At the r²SCAN with spin–orbit coupling level, Ag2CuTaS4 in Pmn21 shows a spin-orbit-induced spin splitting in the valence band of 14 meV, a VB spin-splitting coefficient α of 0.21 eV Å and an energy separation of the spin-split conduction bands of 0.00 meV. According to r2SCAN, YScFe2Ge2C in Cm has an incompressibility of 114 GPa.